Calculated properties

| Formula | Space group | Method | Result |
|---|---|---|---|
| Ti4AgN2 | Cmcm | DFT-r2SCAN | plasma energy ħω_p 2.73 eV; rms Fermi velocity ⟨v_F²⟩^(1/2) 2.91 ×10⁵ m/s; ρ$_{0λ}$ product 20.3 ×10⁻¹⁶ Ω m²; lowest free-carrier plasma energy 2.28 eV; maximum plasma frequency 3.33 eV; ρλ product along the best axis 14.4 ×10⁻¹⁶ Ω m² |
| tetragonal Sr$_2$Rh$_3$CuSb$_4$ | P$\bar{4}$m2 | DFT-r2SCAN | plasma energy ħω_p 4.36 eV; rms Fermi velocity ⟨v_F²⟩^(1/2) 5.82 ×10⁵ m/s; ρ$_{0λ}$ product 15.6 ×10⁻¹⁶ Ω m²; lowest free-carrier plasma energy 3.11 eV; maximum plasma frequency 4.87 eV; ρλ product along the best axis 12.5 ×10⁻¹⁶ Ω m² |
| La2MgRu | Cmcm | r²SCAN+rVV10 | plasma energy ħω_p 2.62 eV; rms Fermi velocity ⟨v_F²⟩^(1/2) 3.37 ×10⁵ m/s; ρ$_{0λ}$ product 26.3 ×10⁻¹⁶ Ω m²; lowest free-carrier plasma energy 2.28 eV; maximum plasma frequency 2.88 eV; ρλ product along the best axis 22.2 ×10⁻¹⁶ Ω m² |
| Sr7Ca | Fm-3m | DFT-r2SCAN | plasma energy ħω_p 3.30 eV; rms Fermi velocity ⟨v_F²⟩^(1/2) 5.85 ×10⁵ m/s; ρ$_{0λ}$ product 27.1 ×10⁻¹⁶ Ω m²; spin polarization of the current 12 % |
| monoclinic Sr$_3$Ca$_2$YTe$_6$ | C2/m | r²SCAN+rVV10 | plasma energy ħω_p 2.36 eV; rms Fermi velocity ⟨v_F²⟩^(1/2) 5.58 ×10⁵ m/s; ρ$_{0λ}$ product 51.1 ×10⁻¹⁶ Ω m²; lowest free-carrier plasma energy 2.05 eV; maximum plasma frequency 2.67 eV; ρλ product along the best axis 42.5 ×10⁻¹⁶ Ω m² |
| V6ZnAl | Amm2 | DFT-r2SCAN | plasma energy ħω_p 1.91 eV; rms Fermi velocity ⟨v_F²⟩^(1/2) 1.58 ×10⁵ m/s; ρ$_{0λ}$ product 23.3 ×10⁻¹⁶ Ω m²; lowest free-carrier plasma energy 1.75 eV; maximum plasma frequency 2.09 eV; ρλ product along the best axis 19.9 ×10⁻¹⁶ Ω m² |
| cubic TaV$_4$W | F$\bar{4}$3m | DFT-r2SCAN | plasma energy ħω_p 3.40 eV; rms Fermi velocity ⟨v_F²⟩^(1/2) 5.45 ×10⁵ m/s; ρ$_{0λ}$ product 24.0 ×10⁻¹⁶ Ω m² |
| AuSb2As | Cm | DFT-r2SCAN | plasma energy ħω_p 7.26 eV; rms Fermi velocity ⟨v_F²⟩^(1/2) 11.9 ×10⁵ m/s; ρ$_{0λ}$ product 11.5 ×10⁻¹⁶ Ω m²; lowest free-carrier plasma energy 6.09 eV; maximum plasma frequency 8.58 eV; ρλ product along the best axis 8.45 ×10⁻¹⁶ Ω m² |
| orthorhombic CaAg$_2$ZnIn | Imm2 | DFT-r2SCAN | plasma energy ħω_p 5.99 eV; rms Fermi velocity ⟨v_F²⟩^(1/2) 8.75 ×10⁵ m/s; ρ$_{0λ}$ product 12.6 ×10⁻¹⁶ Ω m²; lowest free-carrier plasma energy 5.86 eV; maximum plasma frequency 6.17 eV; ρλ product along the best axis 11.7 ×10⁻¹⁶ Ω m² |
| tetragonal La$_5$YMg$_2$ | I4/mmm | DFT-r2SCAN | plasma energy ħω_p 3.09 eV; rms Fermi velocity ⟨v_F²⟩^(1/2) 3.26 ×10⁵ m/s; ρ$_{0λ}$ product 18.8 ×10⁻¹⁶ Ω m²; lowest free-carrier plasma energy 2.86 eV; maximum plasma frequency 3.19 eV; ρλ product along the best axis 18.4 ×10⁻¹⁶ Ω m² |
| tetragonal Pd$_7$In | I4/mmm | DFT-r2SCAN | plasma energy ħω_p 4.80 eV; rms Fermi velocity ⟨v_F²⟩^(1/2) 3.23 ×10⁵ m/s; ρ$_{0λ}$ product 9.26 ×10⁻¹⁶ Ω m²; lowest free-carrier plasma energy 3.81 eV; maximum plasma frequency 5.23 eV; ρλ product along the best axis 8.01 ×10⁻¹⁶ Ω m² |
| tetragonal TiFePt$_6$ | P4/mmm | DFT-r2SCAN | plasma energy ħω_p 3.08 eV; rms Fermi velocity ⟨v_F²⟩^(1/2) 3.35 ×10⁵ m/s; ρ$_{0λ}$ product 19.5 ×10⁻¹⁶ Ω m²; lowest free-carrier plasma energy 2.94 eV; maximum plasma frequency 3.14 eV; ρλ product along the best axis 18.5 ×10⁻¹⁶ Ω m² |
| YSnSe | I4/mmm | r²SCAN+rVV10 | plasma energy ħω_p 5.04 eV; rms Fermi velocity ⟨v_F²⟩^(1/2) 8.07 ×10⁵ m/s; ρ$_{0λ}$ product 19.1 ×10⁻¹⁶ Ω m²; lowest free-carrier plasma energy 1.46 eV; maximum plasma frequency 6.09 eV; ρλ product along the best axis 13.5 ×10⁻¹⁶ Ω m² |
| Zr6FeP2 | P-62m | DFT-r2SCAN | plasma energy ħω_p 2.19 eV; rms Fermi velocity ⟨v_F²⟩^(1/2) 2.31 ×10⁵ m/s; ρ$_{0λ}$ product 25.2 ×10⁻¹⁶ Ω m²; lowest free-carrier plasma energy 1.67 eV; maximum plasma frequency 2.97 eV; ρλ product along the best axis 14.9 ×10⁻¹⁶ Ω m² |
| Ba2AgIn4Sn3 | P-4m2 | DFT-r2SCAN | plasma energy ħω_p 3.13 eV; rms Fermi velocity ⟨v_F²⟩^(1/2) 5.24 ×10⁵ m/s; ρ$_{0λ}$ product 31.9 ×10⁻¹⁶ Ω m²; lowest free-carrier plasma energy 1.22 eV; maximum plasma frequency 3.74 eV; ρλ product along the best axis 23.5 ×10⁻¹⁶ Ω m² |
| tetragonal Zn$_5$Ga$_8$Al | I$\bar{4}$ | DFT-r2SCAN | plasma energy ħω_p 5.14 eV; rms Fermi velocity ⟨v_F²⟩^(1/2) 8.02 ×10⁵ m/s; ρ$_{0λ}$ product 16.1 ×10⁻¹⁶ Ω m²; lowest free-carrier plasma energy 4.99 eV; maximum plasma frequency 5.43 eV; ρλ product along the best axis 15.0 ×10⁻¹⁶ Ω m² |
| tetragonal Ca$_2$PdAu$_3$Al$_4$ | P$\bar{4}$m2 | DFT-r2SCAN | plasma energy ħω_p 4.99 eV; rms Fermi velocity ⟨v_F²⟩^(1/2) 6.50 ×10⁵ m/s; ρ$_{0λ}$ product 13.6 ×10⁻¹⁶ Ω m²; lowest free-carrier plasma energy 3.40 eV; maximum plasma frequency 5.62 eV; ρλ product along the best axis 10.8 ×10⁻¹⁶ Ω m² |
| monoclinic La$_3$Zn$_3$Ga$_8$ | C2/m | DFT-r2SCAN | plasma energy ħω_p 4.02 eV; rms Fermi velocity ⟨v_F²⟩^(1/2) 6.21 ×10⁵ m/s; ρ$_{0λ}$ product 20.1 ×10⁻¹⁶ Ω m²; lowest free-carrier plasma energy 3.19 eV; maximum plasma frequency 4.57 eV; ρλ product along the best axis 16.0 ×10⁻¹⁶ Ω m² |
| tetragonal La$_2$MgAg$_4$Zn$_3$ | P$\bar{4}$m2 | DFT-r2SCAN | plasma energy ħω_p 4.89 eV; rms Fermi velocity ⟨v_F²⟩^(1/2) 5.36 ×10⁵ m/s; ρ$_{0λ}$ product 11.7 ×10⁻¹⁶ Ω m²; lowest free-carrier plasma energy 4.63 eV; maximum plasma frequency 5.02 eV; ρλ product along the best axis 10.8 ×10⁻¹⁶ Ω m² |
| Ca3LaB24 | Cmmm | DFT-r2SCAN | plasma energy ħω_p 3.09 eV; rms Fermi velocity ⟨v_F²⟩^(1/2) 8.34 ×10⁵ m/s; ρ$_{0λ}$ product 43.5 ×10⁻¹⁶ Ω m²; lowest free-carrier plasma energy 2.33 eV; maximum plasma frequency 3.43 eV; ρλ product along the best axis 35.2 ×10⁻¹⁶ Ω m² |
| monoclinic ScZr$_4$Rh | C2/m | DFT-r2SCAN | plasma energy ħω_p 2.61 eV; rms Fermi velocity ⟨v_F²⟩^(1/2) 2.74 ×10⁵ m/s; ρ$_{0λ}$ product 22.1 ×10⁻¹⁶ Ω m²; lowest free-carrier plasma energy 2.35 eV; maximum plasma frequency 2.93 eV; ρλ product along the best axis 17.4 ×10⁻¹⁶ Ω m² |
| monoclinic CoIr$_5$ | C2/m | DFT-r2SCAN | plasma energy ħω_p 5.65 eV; rms Fermi velocity ⟨v_F²⟩^(1/2) 4.28 ×10⁵ m/s; ρ$_{0λ}$ product 7.30 ×10⁻¹⁶ Ω m²; lowest free-carrier plasma energy 4.21 eV; maximum plasma frequency 7.33 eV; ρλ product along the best axis 4.70 ×10⁻¹⁶ Ω m² |
| monoclinic ZrTi$_2$Ni$_4$As$_4$ | Pm | DFT-r2SCAN | plasma energy ħω_p 1.05 eV; rms Fermi velocity ⟨v_F²⟩^(1/2) 1.90 ×10⁵ m/s; ρ$_{0λ}$ product 89.5 ×10⁻¹⁶ Ω m²; lowest free-carrier plasma energy 0.83 eV; maximum plasma frequency 1.21 eV; ρλ product along the best axis 64.1 ×10⁻¹⁶ Ω m² |
| tetragonal CoPdAl$_2$ | P4/mmm | DFT-r2SCAN | plasma energy ħω_p 6.45 eV; rms Fermi velocity ⟨v_F²⟩^(1/2) 8.82 ×10⁵ m/s; ρ$_{0λ}$ product 10.8 ×10⁻¹⁶ Ω m²; lowest free-carrier plasma energy 5.56 eV; maximum plasma frequency 6.85 eV; ρλ product along the best axis 9.54 ×10⁻¹⁶ Ω m² |